First-principles data

1. Cr3AgSe8 (chromium silver selenide) (space group C2/m), FM spin arrangement: r²SCAN D(E) averaged from about 0.4 eV below to about 0.4 eV above EF 0.392 states/eV per atom, degree of spin polarisation around EF 49.77 %, largest on-site spin moment 3.144 μ_B
2. Co6Mg3Al2Si (cobalt magnesium aluminum silicide) (space group Immm), external pressure of 3 GPa: HSE D(E) averaged from about 0.4 eV below to about 0.4 eV above EF 0.203 states/eV per atom
3. HfTi7O16 (hafnium titanium oxide) (space group P1), uniaxial [001] strain of +2%: GGA-PBEsol volume per atom 11 Å³ per atom
4. Cr4Sn (space group I4/m): OFR2 volume per atom 13 Å³ per atom